Computed values

We ran r²SCAN+rVV10 on a single Cu atom adsorbed on the W(110) surface at a biaxial tensile strain of 1.5% and found that its nearest-neighbor W distance at the saddle point of the minimum-barrier hop is 2.48 Å, its adatom height at the transition state of the easiest hop, relative to the clean surface's outermost atom is 2.01 Å, its Bader charge at the saddle point of the lowest-barrier hop is -0.20 e and its absolute Hirshfeld spin moment of the adatom at the saddle point of the easiest hop is 0.00 Bohr magnetons.